## glassy InGaZnO4, Ga atom (bonded to 5 O at 1.87 to 2.04 Å), defect-free, quenched sample 6
r2SCAN with semicore states results
remark: such values missed their lab check; a learned potential made the glass
C_Q(⁷¹Ga): -8.0 MHz

## α-quartz SiO2 (P3221, No. 154), oxygen–silicon divacancy (V_O–V_Si), charge -1, spin 1/2, about C1 symmetry
PBEsol on HSE06 geometries results
spin population summed over all O atoms: 0.97 electrons
spin population summed over all Si atoms: 0.03 electrons

## pristine (-111) facet of m-HfO2, F atom (bonded to Hf of the surface) of reacted ClF3 (split into ClF (on O) and 2 × F (on Hf)), coverage 0.76 per nm²
HSE06 ΔSCF on r2SCAN+rVV10 geometries results
remark: its lab check passed, but had no case like this; other products may be lower
F 1s XPS binding energy referred to the vacuum level of the surface before adsorption and calibrated to a single measured peak: 689.71 eV